Calculated properties

Calculations on valence-band holes in Al2S6Zn3 (space group R3) with r2SCAN + spin-orbit coupling yield a thermopower at 300 K for a doping level of 1e+18 cm⁻³ of 620 μV K⁻¹, a thermopower at 300 K for a doping level of 1e+19 cm⁻³ of 422 μV K⁻¹, a thermopower at 300 K for a doping level of 1e+20 cm⁻³ of 226 μV K⁻¹ and a thermopower at 300 K for a doping level of 1e+21 cm⁻³ of 64 μV K⁻¹.

Calculations on holes in Li4WO5 (space group P-1) with r2SCAN + spin-orbit coupling yield a thermopower at 300 K for a doping level of 1e+18 cm⁻³ of 765 μV K⁻¹, a thermopower at 300 K for a doping level of 1e+19 cm⁻³ of 566 μV K⁻¹, a thermopower at 300 K for a doping level of 1e+20 cm⁻³ of 369 μV K⁻¹ and a thermopower at 300 K for a doping level of 1e+21 cm⁻³ of 176 μV K⁻¹.

With r2SCAN + spin-orbit coupling, we obtain for electrons as charge carriers in ordered Mg0.25Cd0.75O (space group P-43m) (remark: The undoped crystal's own electrons and holes change the coefficient by 10 μV/K or more up to 10¹⁸ per cm³ at 900 K, and the second set's often at heavier doping and lower temperature too. Those values hang on the gap, and on giving electrons and holes the same relaxation time. r2SCAN usually makes a gap too narrow. HSE06 gives these bands a gap of 1.83 eV) a thermopower at 300 K for a doping level of 1e+18 cm⁻³ of -278 μV K⁻¹, a thermopower at 300 K for a doping level of 1e+19 cm⁻³ of -111 μV K⁻¹ and a thermopower at 300 K for a doping level of 1e+20 cm⁻³ of -32 μV K⁻¹.

With r2SCAN + spin-orbit coupling, we obtain for valence-band holes in In2S5Zn2 (space group R3m) (remark: The undoped crystal's own electrons and holes change the coefficient by 10 μV/K or more up to 10¹⁹ per cm³ at 600 K and up to 10¹⁹ at 900 K, and the second set's often at heavier doping and lower temperature too. Those values, of which some even have their sign reversed, hang on the gap, and on giving electrons and holes the same relaxation time. r2SCAN usually makes a gap too narrow. HSE06 gives these bands a gap of 0.85 eV) a thermopower at 300 K for a doping level of 1e+18 cm⁻³ of 544 μV K⁻¹, a thermopower at 300 K for a doping level of 1e+19 cm⁻³ of 348 μV K⁻¹, a thermopower at 300 K for a doping level of 1e+20 cm⁻³ of 159 μV K⁻¹ and a thermopower at 300 K for a doping level of 1e+21 cm⁻³ of 20 μV K⁻¹.

With HSE06 + spin-orbit coupling, we obtain for electrons as charge carriers in O6Pt2Sr3 (space group C2/c) (remark: The electrons are so heavy that they may hop rather than move in bands, which the calculation assumes) a thermopower at 300 K for a doping level of 1e+18 cm⁻³ of -753 μV K⁻¹, a thermopower at 300 K for a doping level of 1e+19 cm⁻³ of -555 μV K⁻¹, a thermopower at 300 K for a doping level of 1e+20 cm⁻³ of -356 μV K⁻¹ and a thermopower at 300 K for a doping level of 1e+21 cm⁻³ of -158 μV K⁻¹.

Calculations on electrons in PdF4 (space group Fdd2) with r2SCAN + spin-orbit coupling (remark: The undoped crystal's own electrons and holes change the coefficient by 10 μV/K or more up to 10¹⁹ per cm³ at 900 K, and the second set's often at heavier doping and lower temperature too. Those values hang on the gap, and on giving electrons and holes the same relaxation time. r2SCAN usually makes a gap too narrow. HSE06 gives these bands a gap of 2.97 eV; The electrons are so heavy that they may hop rather than move in bands, which the calculation assumes) yield a thermopower at 300 K for a doping level of 1e+18 cm⁻³ of -805 μV K⁻¹, a thermopower at 300 K for a doping level of 1e+19 cm⁻³ of -606 μV K⁻¹, a thermopower at 300 K for a doping level of 1e+20 cm⁻³ of -408 μV K⁻¹ and a thermopower at 300 K for a doping level of 1e+21 cm⁻³ of -213 μV K⁻¹.

With r2SCAN + spin-orbit coupling, we obtain for holes in W3MoSe4S4 (space group P3m1) (remark: The undoped crystal's own electrons and holes change the coefficient by 10 μV/K or more up to 10¹⁹ per cm³ at 900 K, and the second set's often at heavier doping and lower temperature too. Those values hang on the gap, and on giving electrons and holes the same relaxation time. r2SCAN usually makes a gap too narrow. HSE06 gives these bands a gap of 0.96 eV) a thermopower at 300 K for a doping level of 1e+18 cm⁻³ of 425 μV K⁻¹, a thermopower at 300 K for a doping level of 1e+19 cm⁻³ of 229 μV K⁻¹, a thermopower at 300 K for a doping level of 1e+20 cm⁻³ of 85 μV K⁻¹ and a thermopower at 300 K for a doping level of 1e+21 cm⁻³ of 31 μV K⁻¹.

Calculations on holes in BeAl2SiN4 (space group I-42m) with HSE06 + spin-orbit coupling yield a thermopower at 300 K for a doping level of 1e+18 cm⁻³ of 735 μV K⁻¹, a thermopower at 300 K for a doping level of 1e+19 cm⁻³ of 537 μV K⁻¹, a thermopower at 300 K for a doping level of 1e+20 cm⁻³ of 339 μV K⁻¹ and a thermopower at 300 K for a doping level of 1e+21 cm⁻³ of 152 μV K⁻¹.